Simulation summary

Within PBEsol at r2SCAN's lattice, As on N's site next to Be on Ga's site in wurtzite GaN (P63mc) (charge 0, Cs symmetry) is found to have a mean distance from Be to 3 N neighbours (for the defect's Be) of 1.736 Å.